Simulation summary

r²SCAN+rVV10 run on SnCl4 adsorbed on Si(100)-(2×1) with one OH and one H per dimer, all OH on the same side of the row, coverage 0.85 × 10¹⁴ cm⁻², molecular state (remark: at best metastable, as a reacted form is lower in r2SCAN+rVV10) finished: shortest Sn-O bond length between adsorbate and surface = 2.26 Å, shortest hydrogen bond donated by surface O-H groups, H···Cl distance = 2.45 Å, largest change in tin-chlorine bond length on adsorption = 0.058 Å